Calculated properties

[r²SCAN] NaZnSb(103) [P4/nmm]: surface formation energy = 0.36 J/m²
[r²SCAN+rVV10] RhGeAs [P2₁/c]: formation energy per atom = -0.45 eV per atom
[r²SCAN+rVV10] NbS₃-HP(101̄): electron work function = 5.09 eV
[HSE06] NaTlNiF₆ [P3̄1c]: theoretical Eg = 3.94 eV
[r²SCAN] SbP₂O₇ [P2₁/c]: formation energy per atom = -2.05 eV per atom
[r²SCAN] BiMg₂VO₆ [Pnma] (remark: without LO-TO splitting): highest-frequency Γ mode without LO–TO splitting = 977 cm^-1
[r²SCAN] InAl7As8 [F-43m]: shear modulus of elasticity = 42 GPa, Young's modulus of elasticity = 106 GPa
[HSE06] AgZn₂AlSe₄ [I4̄]: formation energy per atom = -0.80 eV per atom
[r²SCAN] Y₂MnFeO₆(001) [P2₁/c]: surface formation energy = 1.21 J/m²
[r²SCAN] KLiBaZnF₆ [F4̄3m]: r2SCAN-BTE phonon thermal conductivity at 300 K, maximised over all directions = 1.87 W/mK
[r²SCAN+rVV10] Sc₄Sb₃Te [Cmmm]: formation energy per atom = -1.20 eV per atom
[r²SCAN] YMgCd [P6̄2m]: magnetic moment per atom = 0.00 Bohr magnetons per atom